First-principles data

When Sn2PbGe5Te2Se6 [Cm] is calculated with HSE06 (remark: doubtful: it includes the strain energy of another functional's geometry), the energy of mixing from SnGe3TeSe3 and SnPb3TeSe3 in the Pm structure is -6.928 meV/atom.